1. YBiO2Se [No. 11]: DFT (r2SCAN) elastic constant (C11) 132 GPa, elastic constant (C12) 57.4 GPa, elastic constant (C13) 55.6 GPa, elastic constant (C22) 151 GPa, elastic constant (C23) 69.5 GPa, elastic constant (C33) 154 GPa
2. GdNi2Ga3 [No. 191]: DFT (r2SCAN) width of hyperbolic range 0.00 eV, mean interband ε2 from 800 to 2500 nm 19
3. CsAgTeS3 [No. 14]: r²SCAN+rVV10 bulk over shear modulus 1.80, longitudinal sound speed 2.82 km/s, transverse sound speed 1.60 km/s, mean sound speed 1.78 km/s, Debye temperature 172 K, minimum lattice thermal conductivity 0.35 W/(m K)
4. C13H10BrN5O8 [No. 1]: r²SCAN+rVV10 electron mass (along a) 1.2 m_e, electron mass (at 27° from the normal to the ac plane) 41 m_e
5. copper manganite [No. 74]: r²SCAN+U elastic constant (C44) 65.9 GPa, elastic constant (C55) 78.6 GPa, elastic constant (C66) 32.7 GPa
6. La3Fe4Ga4 [No. 217]: DFT (r2SCAN) net magnetic moment 0.00 μB per atom
7. ZrSeS [No. 156]: r²SCAN+rVV10 mean Bader basin volume (Zr) 12.8 Å³, mean Bader basin volume (Se) 31.3 Å³, mean Bader basin volume (S) 28.6 Å³
8. Ni5ZnSe [No. 123]: DFT (r2SCAN) absorption of a small sphere in water (400 to 700 nm) 19 μm²/μm³, absorption of a small sphere in water (700 to 1350 nm) 3.0 μm²/μm³
9. AgZn2F6 [No. 12]: DFT (r2SCAN) energy above hull 44 meV/atom, cohesive energy 3.36 eV/atom, density 5.18 g/cm³
10. V6AuGe [No. 200]: DFT (r2SCAN) largest spin moment within a sphere 1.10 μB
11. In2CrF4 [No. 139]: r²SCAN+U volume 17.4 Å³ per atom
12. YCoAl11 [C2/m]: DFT (r2SCAN) mean Bader charge (Y) 1.56 e, mean Bader charge (Co) -2.87 e, mean Bader charge (Al) 0.12 e
13. Li3IrF7 [No. 8]: DFT (r2SCAN) electrons per atom (filled shells, Ir 5d) 6.4, band centre from the valence band top (filled shells, Ir 5d) -3.29 eV, electrons per atom (filled shells, F 2p) 5.6, band centre from the valence band top (filled shells, F 2p) -4.33 eV
14. CePa8 [No. 139]: DFT (r2SCAN) unscreened plasma energy of free electrons 7.12 eV, lowest plasmon 13.31 eV, plasmonic quality −ε1/ε2 at 633 nm 0.41, sunlight absorbed by an opaque piece 25 %, daylight through a 10 nm film 9 %, width of hyperbolic range 0.00 eV
15. ordered BiTeBr0.5Cl0.5 [No. 156]: r²SCAN+rVV10 nearest neighbours (Bi–Cl) 2.97 Å, nearest neighbours (Bi–Te) 3.02 Å, nearest neighbours (Bi–Br) 3.10 Å
16. Na3CeF7 [Cm]: DFT (r2SCAN) formation energy -3.45 eV per atom